First-principles data

## c-CH2CHCHCH2CHCHCHCH/Cu(111)
rev-vdW-DF2 results
shortest bond from adsorbate C to surface Cu: 2.21 Å
longest C-C bond length within the adsorbate: 1.51 Å